DFT results

r2SCAN+rVV10 gives the (11$\bar{2}$2) Cs$_3$As surface (space group P6$_3$cm) (remark: may be polar) a surface formation energy of 0.32 J m⁻².

r2SCAN meta-GGA predicts that the (301) Sr$_2$GeVO$_6$ surface (space group I4/mmm) has a surface formation energy of 0.99 J m⁻².

r2SCAN meta-GGA gives the (11$\bar{1}$) CaGa$_2$O$_4$ surface (space group P2$_1$/c) a surface formation energy of 1.22 J m⁻².

r2SCAN meta-GGA predicts that the (11$\bar{1}$) RbBa$_2$Pt$_8$ surface (space group Cm) has a surface formation energy of 1.01 J m⁻².

r2SCAN meta-GGA predicts that the (311) MgAl$_2$Ta$_2$WN$_6$ surface (space group Cmcm) (remark: may be polar) has a surface formation energy of 2.78 J m⁻².

r2SCAN meta-GGA predicts that the (10-1) surface of Tl9GaTi3O12 (space group P1) has a surface formation energy of 0.15 J m⁻².

r2SCAN meta-GGA predicts that the (01-15) surface of LaTa2O6 (space group R32) has a surface formation energy of 1.22 J m⁻².

r2SCAN meta-GGA gives the (01$\bar{1}$2) Fe$_3$Al$_{13}$ surface (space group R3c) (NM calculation) a surface formation energy of 1.39 J m⁻².

r2SCAN meta-GGA gives the (111) surface of Sr2Ta2O7 (space group Fd-3m) a surface formation energy of 1.43 J m⁻².

r2SCAN meta-GGA gives the (010) LuSc$_{22}$MoSe$_{24}$S$_{24}$ surface (space group P1) a surface formation energy of 0.31 J m⁻².

r2SCAN meta-GGA predicts that the (111) AcNi$_2$As$_2$ surface (space group P4/nmm) (NM calculation) has a surface formation energy of 0.94 J m⁻².

r2SCAN meta-GGA predicts that the (001) ZrAs$_2$ surface (space group P4/nmm) has a surface formation energy of 0.83 J m⁻².

r2SCAN meta-GGA gives the (111) surface of Ni2TiSn (space group P4/mmm) (no spin) a surface formation energy of 1.27 J m⁻².

r2SCAN meta-GGA predicts that the (151) TiTaB$_3$ surface (space group Cmcm) has a surface formation energy of 3.36 J m⁻².

r2SCAN+rVV10 predicts that the (102) CdInCl$_3$ surface (space group Pnma) has a surface formation energy of 0.24 J m⁻².

DFT (PBEsol) gives the (100) Lu$_3$Ru$_4$Ge$_{13}$ surface (space group Pm$\bar{3}$n) a surface formation energy of 1.30 J m⁻².

r2SCAN meta-GGA gives the (010) surface of Ti2B3 (space group Cmcm) a surface formation energy of 2.47 J m⁻².

r2SCAN meta-GGA predicts that the (0001) surface of Ta3In2C2 (space group P63/mmc) has a surface formation energy of 1.06 J m⁻².

r2SCAN meta-GGA gives the (10$\bar{1}$2) VB$_3$ surface (space group P6$_3$/mmc) a surface formation energy of 3.10 J m⁻².

r2SCAN+rVV10 predicts that the (10$\bar{1}$2) Ca$_3$Te$_2$Se surface (space group P6$_3$/mmc) has a surface formation energy of 0.76 J m⁻².

r2SCAN meta-GGA predicts that the (10$\bar{1}$6) La$_3$InTh$_2$N$_4$ surface (space group P6$_3$/mmc) has a surface formation energy of 1.03 J m⁻².

r2SCAN meta-GGA gives the (20$\bar{1}$) PdCr$_2$O$_6$ surface (space group P2/m) a surface formation energy of 1.07 J m⁻².

r2SCAN meta-GGA gives the (110) Cd$_{15}$Zn$_{16}$AlPTe$_{31}$ surface (space group P1) a surface formation energy of 0.28 J m⁻².

r2SCAN meta-GGA gives the (01-15) surface of LiScTi2O6 (space group R3) a surface formation energy of 1.23 J m⁻².

r2SCAN+rVV10 gives the (10$\bar{1}$) NaSiSe$_2$ surface (space group P2/c) (remark: may be polar) a surface formation energy of 0.59 J m⁻².

r2SCAN meta-GGA predicts that the (011) LaThB$_4$C$_2$ surface (space group Pbam) has a surface formation energy of 1.42 J m⁻².

r2SCAN+rVV10 predicts that the (11-28) surface of K2Au (space group P63/mmc) has a surface formation energy of 0.13 J m⁻².

r2SCAN meta-GGA predicts that the (111) RuNbO$_4$ surface (space group P2$_1$/c) has a surface formation energy of 1.36 J m⁻².

r2SCAN+rVV10 gives the (10$\bar{1}$1) ordered Cd$_{0.2}$Zn$_{0.8}$Te surface (space group P3m1) (remark: may be polar) a surface formation energy of 0.46 J m⁻².

r2SCAN meta-GGA gives the (111) PdIn surface (space group Pm$\bar{3}$m) a surface formation energy of 1.01 J m⁻².

r2SCAN meta-GGA gives the (001) MnAu$_5$In surface (space group Cm) a surface formation energy of 0.90 J m⁻².

r2SCAN+U+rVV10 predicts that the (0001) surface of TlNi$_2$GeO$_3$(AsO$_4$) (space group R$\bar{3}$) has a surface formation energy of 0.17 J m⁻².